Calculations on CH₃CH₂CH₂CH₃/Rh(211) with detailed balance with unit sticking on optB88-vdW//rev-vdW-DF2 (remark: the same calculation in rev-vdW-DF2 missed its lab check on binding energies) yield a log10 of the desorption rate constant in s⁻¹ at 200 °C of 7.4, a log10 of the desorption rate constant in s⁻¹ at 300 °C of 8.8 and a log10 of the desorption rate constant in s⁻¹ at 400 °C of 9.7.
Calculations on H₂/Ir(111) with detailed balance with unit sticking on r2SCAN+rVV10//rev-vdW-DF2 (remark: the same calculation in rev-vdW-DF2 missed its lab check on binding energies) yield a log10 of the desorption rate constant in s⁻¹ at 200 °C of 11.0, a log10 of the desorption rate constant in s⁻¹ at 300 °C of 10.9 and a log10 of the desorption rate constant in s⁻¹ at 400 °C of 10.9.
Calculations on CH3NC(CH3)NCH2 adsorbed on Co/Si-terminated CoSi(100) with detailed balance with unit sticking on rev-vdW-DF2 (remark: this method missed its lab check on binding energies) yield a log10 of the desorption rate constant in s⁻¹ at 200 °C of -13.0, a log10 of the desorption rate constant in s⁻¹ at 300 °C of -7.4 and a log10 of the desorption rate constant in s⁻¹ at 400 °C of -3.5.
With detailed balance with unit sticking on optB88-vdW//rev-vdW-DF2, we obtain for H₂/Mo(111) (remark: the same calculation in rev-vdW-DF2 missed its lab check on binding energies) a log10 of the desorption rate constant in s⁻¹ at 200 °C of 12.8, a log10 of the desorption rate constant in s⁻¹ at 300 °C of 13.0 and a log10 of the desorption rate constant in s⁻¹ at 400 °C of 13.2.